Computed values

SnBr$_{2}$I$_{2}$ in #15 by SevenNet-0+D3(BJ) (machine-learned potential) -> G$_{VRH}$ 3.93 GPa, VRH Young's modulus 10.35 GPa, ν (Hill average) 0.316
Sr$_{6}$Ir$_{3}$ZnCd$_{2}$ in #8 by MACE-MPA-0 (machine-learned potential) -> G$_{VRH}$ 9.30 GPa, VRH Young's modulus 24.41 GPa, highest zone-center phonon frequency of the computed cell 210.1 cm⁻¹, mixing energy relative to Sr$_{2}$IrZn and Sr$_{2}$IrCd in the R3m structure -1.653 meV per atom, ν (Hill average) 0.312, polycrystalline longitudinal elastic wave velocity v$_{l}$ 2.494 km/s
ZnHg$_{3}$Se$_{2}$Te$_{2}$ in #35 by Stillinger-Weber (force field) -> G$_{VRH}$ 17.93 GPa, VRH Young's modulus 48.04 GPa, ν (Hill average) 0.340, polycrystalline longitudinal elastic wave velocity v$_{l}$ 3.114 km/s, isotropic aggregate V$_{S}$ 1.534 km/s, Debye characteristic temperature from elastic data 166.1 K
GeSSe in #24 by PET-MAD-S 1.6 (machine-learned potential) -> G$_{VRH}$ 14.97 GPa, VRH Young's modulus 36.73 GPa, ν (Hill average) 0.227, polycrystalline longitudinal elastic wave velocity v$_{l}$ 3.303 km/s, isotropic aggregate V$_{S}$ 1.964 km/s, Debye characteristic temperature from elastic data 218.0 K
CsLi$_{2}$P in #166 by PET-OMat-S (machine-learned potential) -> G$_{VRH}$ 9.28 GPa, VRH Young's modulus 24.10 GPa, elastic stiffness coefficient c$_{11}$ 60.10 GPa, elastic stiffness coefficient c$_{12}$ 14.82 GPa, elastic stiffness coefficient c$_{13}$ 2.52 GPa, elastic stiffness coefficient c$_{33}$ 31.97 GPa
MoZr$_{2}$C$_{3}$ in #156 by PET-OMat-S (machine-learned potential) -> G$_{VRH}$ 34.12 GPa, VRH Young's modulus 95.45 GPa, elastic stiffness coefficient c$_{11}$ 219.5 GPa, elastic stiffness coefficient c$_{12}$ 143.5 GPa, elastic stiffness coefficient c$_{13}$ 123.8 GPa, elastic stiffness coefficient c$_{33}$ 197.4 GPa
BaMnNiSbAs in #20 by SevenNet-l3i5 (machine-learned potential) -> G$_{VRH}$ 17.22 GPa, VRH Young's modulus 46.08 GPa, highest zone-center phonon frequency of the computed cell 219.9 cm⁻¹, ν (Hill average) 0.338, polycrystalline longitudinal elastic wave velocity v$_{l}$ 3.289 km/s, isotropic aggregate V$_{S}$ 1.628 km/s
In$_{4}$GaAs$_{2}$P$_{3}$ in #160 by DFT-PBEsol -> G$_{VRH}$ 30.79 GPa, VRH Young's modulus 79.51 GPa, elastic stiffness coefficient c$_{11}$ 108.6 GPa, elastic stiffness coefficient c$_{12}$ 43.16 GPa, elastic stiffness coefficient c$_{13}$ 36.25 GPa, elastic stiffness coefficient c$_{33}$ 122.8 GPa
Cu$_{2}$ZnSnSe$_{2}$S$_{2}$ in #35 by MACE-MPA-0 (machine-learned potential) -> G$_{VRH}$ 22.18 GPa, VRH Young's modulus 59.11 GPa, highest zone-center phonon frequency of the computed cell 278.5 cm⁻¹, mixing energy relative to Cu$_{2}$ZnSnS$_{4}$ and Cu$_{2}$ZnSnSe$_{4}$ in the P-42m structure 5.051 meV per atom, ν (Hill average) 0.332, polycrystalline longitudinal elastic wave velocity v$_{l}$ 4.200 km/s
Ni$_{3}$CuAl$_{2}$ in #156 by PET-OMat-S (machine-learned potential) -> G$_{VRH}$ 54.22 GPa, VRH Young's modulus 144.2 GPa, elastic stiffness coefficient c$_{11}$ 199.5 GPa, elastic stiffness coefficient c$_{12}$ 106.8 GPa, elastic stiffness coefficient c$_{13}$ 99.34 GPa, elastic stiffness coefficient c$_{33}$ 263.6 GPa
CaScCu$_{2}$Ge$_{2}$ in #164 by SevenNet-0 (machine-learned potential) -> G$_{VRH}$ 29.08 GPa, VRH Young's modulus 77.26 GPa, elastic stiffness coefficient c$_{11}$ 140.6 GPa, elastic stiffness coefficient c$_{12}$ 71.19 GPa, elastic stiffness coefficient c$_{13}$ 47.30 GPa, elastic stiffness coefficient c$_{33}$ 90.30 GPa
Sn$_{5}$SSe$_{2}$Te$_{2}$ in #166 by DFT-PBEsol -> G$_{VRH}$ 31.20 GPa, VRH Young's modulus 78.30 GPa, elastic stiffness coefficient c$_{11}$ 93.69 GPa, elastic stiffness coefficient c$_{12}$ 27.16 GPa, elastic stiffness coefficient c$_{13}$ 40.83 GPa, elastic stiffness coefficient c$_{33}$ 74.33 GPa
Cd$_{4}$ZnSTe$_{4}$ in #160 by DFT-PBEsol -> G$_{VRH}$ 15.93 GPa, VRH Young's modulus 42.77 GPa, elastic stiffness coefficient c$_{11}$ 69.58 GPa, elastic stiffness coefficient c$_{12}$ 33.13 GPa, elastic stiffness coefficient c$_{13}$ 30.77 GPa
TiIrCdAl in F-43m by PET-OMat-S (machine-learned potential) -> G$_{VRH}$ 33.22 GPa, VRH Young's modulus 92.91 GPa, elastic stiffness coefficient c$_{11}$ 166.9 GPa, elastic stiffness coefficient c$_{12}$ 145.4 GPa, elastic stiffness coefficient c$_{44}$ 67.44 GPa, ν (Hill average) 0.399
BiSb$_{3}$SeTe$_{5}$ in #6 by rVV10 -> G$_{VRH}$ 19.73 GPa, VRH Young's modulus 49.56 GPa, ν (Hill average) 0.256
Co$_{4}$Rh in #87 by SevenNet-l3i5 (machine-learned potential) -> G$_{VRH}$ 78.09 GPa, VRH Young's modulus 208.3 GPa, elastic stiffness coefficient c$_{11}$ 293.9 GPa, elastic stiffness coefficient c$_{12}$ 138.2 GPa, elastic stiffness coefficient c$_{13}$ 192.3 GPa, elastic stiffness coefficient c$_{33}$ 245.7 GPa
PdPt$_{5}$Cu$_{2}$ in #139 by DFT-PBEsol -> G$_{VRH}$ 83.37 GPa, VRH Young's modulus 225.1 GPa, highest zone-center phonon frequency of the computed cell 243.3 cm⁻¹, mixing energy relative to Pd$_{3}$Cu and Pt$_{3}$Cu in the Pm-3m structure -4.640 meV per atom, ν (Hill average) 0.350, polycrystalline longitudinal elastic wave velocity v$_{l}$ 4.508 km/s
Ge$_{2}$Sn$_{4}$Se$_{5}$Te in #156 by MACE-MPA-0 (machine-learned potential) -> G$_{VRH}$ 10.90 GPa, VRH Young's modulus 28.01 GPa, elastic stiffness coefficient c$_{11}$ 61.10 GPa, elastic stiffness coefficient c$_{12}$ 20.36 GPa, elastic stiffness coefficient c$_{13}$ 18.98 GPa, elastic stiffness coefficient c$_{33}$ 15.65 GPa
In$_{6}$AsP$_{3}$Sb$_{2}$ in #1 by PET-MAD-S 1.6+D3(BJ) (machine-learned potential) -> G$_{VRH}$ 25.02 GPa, VRH Young's modulus 65.46 GPa, ν (Hill average) 0.308, Vickers hardness (empirical model) 3.777 GPa, polycrystalline longitudinal elastic wave velocity v$_{l}$ 4.111 km/s, isotropic aggregate V$_{S}$ 2.164 km/s
TaNbTiSi6 in P2 by PET-MAD-S 1.6 (machine-learned potential) -> G$_{VRH}$ 136.2 GPa, VRH Young's modulus 316.4 GPa, ν (Hill average) 0.161, polycrystalline longitudinal elastic wave velocity v$_{l}$ 7.275 km/s, isotropic aggregate V$_{S}$ 4.624 km/s, Debye characteristic temperature from elastic data 625.1 K
Cd$_{2}$SnSiP$_{4}$ in #82 by PET-OMat-S (machine-learned potential) -> G$_{VRH}$ 32.86 GPa, VRH Young's modulus 83.97 GPa, elastic stiffness coefficient c$_{11}$ 93.60 GPa, elastic stiffness coefficient c$_{12}$ 45.62 GPa, elastic stiffness coefficient c$_{13}$ 50.06 GPa, elastic stiffness coefficient c$_{33}$ 87.75 GPa
HgBiOSe in #5 by MACE-MPA-0 (machine-learned potential) (remark: doubtful) -> G$_{VRH}$ 9.31 GPa, VRH Young's modulus 24.96 GPa, ν (Hill average) 0.340, polycrystalline longitudinal elastic wave velocity v$_{l}$ 2.152 km/s, isotropic aggregate V$_{S}$ 1.059 km/s, Debye characteristic temperature from elastic data 120.7 K
CsMgBeCl$_{5}$ in #1 by PET-OMat-S (machine-learned potential) -> G$_{VRH}$ 4.91 GPa, VRH Young's modulus 12.05 GPa, highest zone-center phonon frequency of the computed cell 620.5 cm⁻¹, mixing energy relative to CsBe$_{2}$Cl$_{5}$ and CsMg$_{2}$Cl$_{5}$ in the C2 structure -4.383 meV per atom, ν (Hill average) 0.228, polycrystalline longitudinal elastic wave velocity v$_{l}$ 2.474 km/s
YScCu in #129 by MACE-MPA-0 (machine-learned potential) -> G$_{VRH}$ 21.60 GPa, VRH Young's modulus 58.79 GPa, elastic stiffness coefficient c$_{11}$ 84.30 GPa, elastic stiffness coefficient c$_{12}$ 61.31 GPa, elastic stiffness coefficient c$_{13}$ 59.88 GPa, elastic stiffness coefficient c$_{33}$ 104.7 GPa
Be$_{3}$CdZn$_{2}$Te$_{6}$ in #156 by PET-OMat-S (machine-learned potential) -> G$_{VRH}$ 23.92 GPa, VRH Young's modulus 61.25 GPa, elastic stiffness coefficient c$_{11}$ 77.44 GPa, elastic stiffness coefficient c$_{12}$ 31.31 GPa, elastic stiffness coefficient c$_{13}$ 24.10 GPa, elastic stiffness coefficient c$_{33}$ 106.5 GPa
LaAgCdP2 in P3m1 by PET-OMat-S (machine-learned potential) -> G$_{VRH}$ 34.74 GPa, VRH Young's modulus 89.66 GPa, elastic stiffness coefficient c$_{11}$ 134.9 GPa, elastic stiffness coefficient c$_{12}$ 42.54 GPa, elastic stiffness coefficient c$_{13}$ 43.31 GPa, elastic stiffness coefficient c$_{33}$ 114.8 GPa
LuInB$_{2}$O$_{6}$ in #148 by PET-OMAD-S (machine-learned potential) -> G$_{VRH}$ 55.78 GPa, VRH Young's modulus 147.2 GPa, elastic stiffness coefficient c$_{11}$ 252.7 GPa, elastic stiffness coefficient c$_{12}$ 114.9 GPa, elastic stiffness coefficient c$_{13}$ 94.10 GPa, elastic stiffness coefficient c$_{33}$ 156.4 GPa
Ba4SbBiO in I4mm by PET-OMAD-S (machine-learned potential) -> G$_{VRH}$ 16.76 GPa, VRH Young's modulus 42.51 GPa, elastic stiffness coefficient c$_{11}$ 54.50 GPa, elastic stiffness coefficient c$_{12}$ 25.60 GPa, elastic stiffness coefficient c$_{13}$ 16.73 GPa, elastic stiffness coefficient c$_{33}$ 49.79 GPa
TiSSe in #62 by DFT-r2SCAN -> G$_{VRH}$ 16.32 GPa, VRH Young's modulus 41.22 GPa, ν (Hill average) 0.263, polycrystalline longitudinal elastic wave velocity v$_{l}$ 3.543 km/s, isotropic aggregate V$_{S}$ 2.010 km/s, Debye characteristic temperature from elastic data 238.3 K
ScZn$_{2}$SbS$_{5}$O in #1 by MACE-MPA-0 (machine-learned potential) -> G$_{VRH}$ 25.14 GPa, VRH Young's modulus 67.72 GPa, highest zone-center phonon frequency of the computed cell 553.3 cm⁻¹, mixing energy relative to ScZn$_{2}$SbO$_{6}$ and ScZn$_{2}$SbS$_{6}$ in the R3 structure 19.00 meV per atom, ν (Hill average) 0.347, polycrystalline longitudinal elastic wave velocity v$_{l}$ 5.111 km/s
Nb2AuB2 in Cmmm by PET-OMAD-S (machine-learned potential) -> G$_{VRH}$ 101.4 GPa, VRH Young's modulus 260.8 GPa, ν (Hill average) 0.286, polycrystalline longitudinal elastic wave velocity v$_{l}$ 5.626 km/s, isotropic aggregate V$_{S}$ 3.081 km/s, Debye characteristic temperature from elastic data 439.8 K
MgHg$_{3}$Se$_{3}$Te in #25 by DFT-PBEsol -> G$_{VRH}$ 13.56 GPa, VRH Young's modulus 37.12 GPa, ν (Hill average) 0.369, polycrystalline longitudinal elastic wave velocity v$_{l}$ 3.059 km/s, isotropic aggregate V$_{S}$ 1.395 km/s, Debye characteristic temperature from elastic data 151.5 K